Computed values

| compound | space group | system | theory | remark | result |
|---|---|---|---|---|---|
| A15 Mo3Pt | Pm-3n | - | vdW-DF-cx | - | DOS near E_F (about ±0.4 eV) 1.023 states/eV per atom |
| tetragonal B1 F5 Li2 | No. 141 | neutral v_B center, 32-atom cell, from the pure elements | r²SCAN-L | doubtful: it includes the strain energy of another functional's geometry | defect formation energy 13.32 eV |